Computed values

anticotunnite Li2S, (010) surface, film 7.5 angstroms in thickness by HSE06 => calculated band gap 3.93 eV
NOTi6 [P-31c] by PBEsol => density of states within about 0.4 eV of the Fermi level 0.742 states/eV per atom
Ir9PtW2 [P4/mmm], neutral W monovacancy, simulation box of 48 atoms by GAM => density of states within about 0.4 eV of the Fermi level 0.824 states/eV per atom
NaCl-type NpS, (001) surface, film 13.5 angstroms in thickness by r²SCAN => work function 2.50 eV
FeGe3V4 [C2/c], Fe-site Os, 1 out of 4 by PBEsol => substitution energy 0.38 eV
PtS10Sn4 [C2/m], sheet, number of layers: 2 by r2SCAN+D3(BJ) => calculated band gap 1.86 eV
Ta3Nb8 [C2/m], (001) surface, 6.2 Å film by PBEsol => density of states within about 0.2 eV of the Fermi level 1.065 states/eV per atom
TiTaCo2Al4 [P4mm], V substituting for Ta, 1 in 4 by rev-vdW-DF2 => density of states within about 0.4 eV of the Fermi level 0.713 states/eV per atom
Ba2O6RuSr [R-3], O-site S, 1 out of 18 by r²SCAN (remark: not the ground state) => density of states within about 0.4 eV of the Fermi level 0.363 states/eV per atom, spin polarisation near the Fermi level 89.17 %, net spin moment of the cell 5.997 μB, largest spin moment on one atom 1.465 μB
BaGa2Ir [P63/mmc], neutral H at an interstitial site, simulation box of 32 atoms by r²SCAN => largest shift of a host atom 0.282 Å
YAlO3 [Pnma], (001) surface, 10.3 Å film by HSE06 => calculated band gap 5.06 eV
Mo3Nb4W2 [P-3m1], Nb-site Sc (14-fold site), 1 out of 16 by PBEsol => substitution energy 0.97 eV